Computed values

compound  system  method  remark  net charge on the attacked As by Bader partitioning [e]  Bader charge on the leaving Se atom [e]  net atomic charge of the molecule's N from Bader analysis [e]  AIM charge on the hydrogen atom being transferred [e]
amorphous As₂Se₃ network  reaction As-Se + NH3 → As-NH2 + H-Se of one molecule with one As-Se bond, precursor state, intact molecule beside a representative 2.42 Å bond in a 100° As–Se–As bridge, target As bound to 3 Se, departing Se to 2 As  r2SCAN+rVV10  a learned potential made the glass  0.51  -0.34  -1.22  0.44